First-principles data

Formula, Symmetry, System, Theory, Remark, Formation energy [eV]
monoclinic HfSrP2O8, "C2/m, monoclinic", "neutral O_i defect, 36-atom simulation cell, with respect to the elemental phases", hybrid DFT (HSE06), -, 1.88
rhombohedral NiRhBa2, "R3m, rhombohedral", "neutral Ni_Rh defect, 28-atom simulation cell, with respect to the elemental phases", r²SCAN+rVV10, doubtful: it includes the strain energy of another functional's geometry, 0.64
monoclinic Zn5SSe3Te, "Cm, monoclinic", "neutral F_i defect, 30-atom simulation cell, with respect to the elemental phases", hybrid DFT (HSE06), doubtful: it includes the strain energy of another functional's geometry, -1.71
tetragonal InY2LaO, "P4/mmm, tetragonal", "neutral V_O defect, 30-atom simulation cell, with respect to the elemental phases", SevenNet-l3i5 (machine-learned potential), -, 5.80
MnBr2, P63mc, "neutral Br vacancy (site 2 of 2), 24-atom cell, Br-rich", r²SCAN+rVV10, -, 4.00
tetragonal Sr4SbP2, "I-42d, tetragonal", "neutral V_P defect, 28-atom simulation cell, with respect to the elemental phases", DFT (r2SCAN), -, 0.20
monoclinic InCuAg4, "Cm, monoclinic", "neutral H_i defect, 36-atom simulation cell, with respect to the elemental phases", DFT (PBEsol), -, 0.28
Sc6As2Te3Se, C2/m, "neutral Sc vacancy (next to 1 As, 2 Se and 3 Te), 36-atom cell, from the pure elements", DFT (r2SCAN), -, 1.04
CdZn6Te7, R3m, "neutral Te vacancy (site 3 of 7), 42-atom cell, from the pure elements", hybrid DFT (HSE06), doubtful: it includes the strain energy of another functional's geometry, 3.42
MnAsSe4, -, "neutral Se_As defect in a sheet, 36-atom simulation cell, with respect to the elemental phases", hybrid DFT (HSE06), doubtful: it includes the strain energy of another functional's geometry, 0.82
Ta2CN, P-6m2, "neutral Ta vacancy, 36-atom cell, from the pure elements", DFT (PBEsol), -, 4.54
tetragonal Cu2TiZrSi4, "P4mm, tetragonal", "neutral V_Zr defect, 32-atom simulation cell, with respect to the elemental phases", DFT (r2SCAN), -, 4.70
rhombohedral TaTi7C4, "R3m, rhombohedral", "neutral N_i defect, 24-atom simulation cell, with respect to the elemental phases", r²SCAN+SOC, doubtful: it includes the strain energy of another functional's geometry, -4.25
trigonal Sr7Ba2, "P-3m1, trigonal", "neutral Ba_i defect, Ba-rich limit, 36-atom supercell", hybrid DFT (HSE06), doubtful: it includes the strain energy of another functional's geometry, 1.40
orthorhombic NiFe5Hf6, "Immm, orthorhombic", "neutral Hf_Fe defect (site 2 of 3), 24-atom simulation cell, with respect to the elemental phases", DFT (r2SCAN), -, 2.73
rutile-type RuO2, -, "neutral V_Ru defect, O-rich limit, 24-atom supercell", SevenNet-l3i5 (machine-learned potential), -, 0.19